Calculated properties

Compound  Symmetry  Case  Theory  Remark  Result
H-terminated Si0.5Ge0.5(100)-(2×1) (one H per dimer atom)  -  band of the bend of GeH bonded to two Ge and Si (2 modes per cell) at the reacting site after the step Si-H* + Hf(NMe2)4 → Si-Hf(NMe2)3* + HNMe2, cell area 1.2 nm²  r2SCAN+rVV10  one random arrangement of the alloy; the product may have lower forms  lowest harmonic normal-mode frequency within the band 569 1/cm; harmonic wavenumber of the highest mode in the band 601 1/cm
otherwise H-covered Si(001)-2×1  -  band of the Ge-Cl stretch of Cl bonded to Ge (one mode per cell) at the reacting site after the step SiH3Cl(g) → SiH3* + Cl* (at the two atoms of one dimer (bare Ge and bare Ge)), 2.4 nm² cell  r2SCAN+rVV10  not checked against measurements; this method's intensities are noisy on Si and Ge, and weak ones by twofold or more; the product may have lower forms  per-cell infrared absorption intensity for light polarized normal to the surface 13 km/mol
TiN  Fm-3m  in shear on (110) along [1-10], other stresses relaxed  PBEsol  past the first instability in r2SCAN  true shear stress at a shear strain of 14% 29.3 GPa; true shear stress at a shear strain of 17.5% 31.7 GPa; true shear stress at a shear strain of 21% 32.1 GPa; true shear stress at a shear strain of 24.5% 31.3 GPa
clean Mo(110)  -  reaction RuCp2 → Ru(C5H5)* + C5H5* (RuCp2 = bis(cyclopentadienyl)ruthenium), 1.12 nm² supercell  rev-vdW-DF2//r2SCAN+rVV10  r2SCAN+rVV10 missed its lab check on barriers; a higher saddle may lie on the way; crowded by its periodic images  apparent activation energy relative to the separated reactants -2.57 eV